{"compound": "ScGaO₃", "space_group": "C2/m", "method": "a search for surface states (r²SCAN)", "calculated energy range of the band gap covered by surface states [eV]": 0.02, "calculated extent of occupied surface states into the band gap [eV]": 0.00, "calculated extent of unoccupied surface states into the band gap [eV]": 0.02}
{"compound": "AlGeO₃", "space_group": "P3̄1m", "method": "a search for surface states (r²SCAN+rVV10)", "calculated energy range of the band gap covered by surface states [eV]": 4.13}
{"compound": "AgIn₂SbTe₂", "space_group": "Cm", "method": "a search for surface states (r²SCAN)", "remark": "may differ on a face or cut of like energy; a narrow gap among heavy atoms, without spin-orbit coupling", "calculated energy range of the band gap covered by surface states [eV]": 0.00, "calculated extent of occupied surface states into the band gap [eV]": 0.00, "calculated extent of unoccupied surface states into the band gap [eV]": 0.00}
{"compound": "Hg₂CdZnS₄", "space_group": "I4̄", "method": "a search for surface states (r²SCAN+rVV10)", "remark": "may differ on a face or cut of like energy", "calculated energy range of the band gap covered by surface states [eV]": 0.06, "calculated extent of occupied surface states into the band gap [eV]": 0.06, "calculated extent of unoccupied surface states into the band gap [eV]": 0.00}
{"compound": "BeGa₂S₄", "space_group": "I4̄2m", "system": "face: (1 0 2)", "method": "a search for surface states (r²SCAN)", "calculated energy range of the band gap covered by surface states [eV]": 0.45, "calculated extent of occupied surface states into the band gap [eV]": 0.45, "calculated extent of unoccupied surface states into the band gap [eV]": 0.00}
{"compound": "ZnSn(BO₃)₂", "space_group": "R3̄", "system": "face: (1 0 4)", "method": "a search for surface states (r²SCAN)", "calculated energy range of the band gap covered by surface states [eV]": 1.12, "calculated extent of occupied surface states into the band gap [eV]": 0.80, "calculated extent of unoccupied surface states into the band gap [eV]": 0.32}
{"compound": "ilmenite-type MgSnO₃", "space_group": "R3̄", "system": "face: (1 0 4)", "method": "a search for surface states (r²SCAN)", "calculated energy range of the band gap covered by surface states [eV]": 0.98, "calculated extent of occupied surface states into the band gap [eV]": 0.96, "calculated extent of unoccupied surface states into the band gap [eV]": 0.02}
{"compound": "Ba₂AuScO₄", "space_group": "P4/mmm", "system": "face: (1 1 0)", "method": "a search for surface states (r²SCAN)", "calculated energy range of the band gap covered by surface states [eV]": 0.18, "calculated extent of occupied surface states into the band gap [eV]": 0.18, "calculated extent of unoccupied surface states into the band gap [eV]": 0.00}
{"compound": "Mg3MoO6", "space_group": "R-3", "system": "face: (0 1 2)", "method": "a search for surface states (r²SCAN)", "calculated energy range of the band gap covered by surface states [eV]": 0.05, "calculated extent of occupied surface states into the band gap [eV]": 0.05, "calculated extent of unoccupied surface states into the band gap [eV]": 0.00}
{"compound": "CdIn2GeN4", "space_group": "Pmn21", "method": "a search for surface states (r²SCAN+rVV10)", "remark": "may differ on a face or cut of like energy", "calculated energy range of the band gap covered by surface states [eV]": 0.33, "calculated extent of occupied surface states into the band gap [eV]": 0.33, "calculated extent of unoccupied surface states into the band gap [eV]": 0.00}
{"compound": "Ti₃SnO₈", "space_group": "Immm", "system": "face: (0 0 1)", "method": "a search for surface states (r²SCAN)", "calculated energy range of the band gap covered by surface states [eV]": 0.13, "calculated extent of occupied surface states into the band gap [eV]": 0.00, "calculated extent of unoccupied surface states into the band gap [eV]": 0.13}
{"compound": "Lu3SbO7", "space_group": "Cmcm", "system": "face: (0 1 0)", "method": "a search for surface states (r²SCAN)", "calculated energy range of the band gap covered by surface states [eV]": 0.67, "calculated extent of occupied surface states into the band gap [eV]": 0.50, "calculated extent of unoccupied surface states into the band gap [eV]": 0.16}
{"compound": "Cu₂ZnSnTe₂Se₂", "space_group": "C2", "method": "a search for surface states (r²SCAN)", "remark": "may differ on a face or cut of like energy; a narrow gap among heavy atoms, without spin-orbit coupling", "calculated energy range of the band gap covered by surface states [eV]": 0.13}
{"compound": "BaZr2O5", "space_group": "Pnma", "system": "face: (1 0 0)", "method": "a search for surface states (r²SCAN)", "calculated energy range of the band gap covered by surface states [eV]": 0.44, "calculated extent of occupied surface states into the band gap [eV]": 0.02, "calculated extent of unoccupied surface states into the band gap [eV]": 0.41}
{"compound": "ilmenite-type ZnSnO₃", "system": "face: (1 1 0)", "method": "a search for surface states (r²SCAN)", "calculated energy range of the band gap covered by surface states [eV]": 0.75, "calculated extent of occupied surface states into the band gap [eV]": 0.75, "calculated extent of unoccupied surface states into the band gap [eV]": 0.00}